Computed values

r2SCAN meta-GGA run on AgMnAlTe3 (Cm, monoclinic) (remark: not the ground state; doubtful) finished: mean electron effective mass = 0.52 m_e
DFT-LDA run on BaSrSe2O6 (R-3) finished: mean electron effective mass = 1.08 m_e
DFT (PBEsol) run on YLiO2 (P63/mmc, hexagonal) finished: mean electron effective mass = 0.49 m_e
r2SCAN meta-GGA run on Cd4ZnHgSe6 (Cm, monoclinic) finished: mean electron effective mass = 0.07 m_e
r2SCAN meta-GGA run on NaSeO4 (P-1) finished: mean electron effective mass = 1.00 m_e
r2SCAN+rVV10 run on Sn2STeSe2 (Cm, monoclinic) finished: mean electron effective mass = 0.47 m_e
r2SCAN meta-GGA run on ScAl2GaN4 (Pmm2, orthorhombic) finished: mean electron effective mass = 0.54 m_e
mBJ run on ordered Mg0.8Cd0.2S (I-4m2, tetragonal) finished: mean electron effective mass = 0.38 m_e
HSE06 hybrid DFT run on CsRb2YI6 (R3) (remark: doubtful) finished: mean electron effective mass = 3.09 m_e
DFT (PBEsol) run on RbKSb2F8 (C2, monoclinic) finished: mean electron effective mass = 1.62 m_e
r2SCAN meta-GGA run on Li4CuNBr2 (Immm, orthorhombic) finished: mean electron effective mass = 0.40 m_e
mTASK run on LiScTe2 (R-3m, rhombohedral) finished: mean electron effective mass = 0.54 m_e